First-principles data

cubic Al (aluminium) (space group Fm-3m, cubic), decohesion at a (111) layer of platinum atoms substituting for aluminum, 3.63 Pt per nm² or 1 per 4 primitive cells of the plane, neutral cell, cut between atomic planes 2.30 Å apart; RPBE on rescaled r2SCAN geometries (remark: the same calculation in r2SCAN missed its lab check); change in relaxed work of separation per Pt atom (bulk-to-surface segregation energy, negative if embrittling) -0.02 eV; relaxed (W_sep − W_sep,pure)/W_sep,pure -0.7 %